Calculated properties

Task: estimate the r2SCAN+rVV10 result for CsMgInBi2 in I-4m2.
Answer: bulk modulus K 23 GPa

Task: estimate the PBE result for CuNiF7 in P-1.
Answer: maximum on-site magnetic moment 0.87 μ_B, J_s 0.00 T, absolute spin polarisation at the Fermi level 0.0 % and energy gain of the FM state over the most stable alternative spin configuration -3 meV per magnetic atom